DFT results

When intermetallic Ni₆CuIn₂Au₃ in Pmm2 is calculated with GGA-PBEsol (remark: doubtful: the cell and its end members may not have kept one structure), the ΔE_mix vs. Pmm2 Ni₆CuIn₅ and Pmm2 Ni₆CuAu₅ is -34.39 meV atom⁻¹.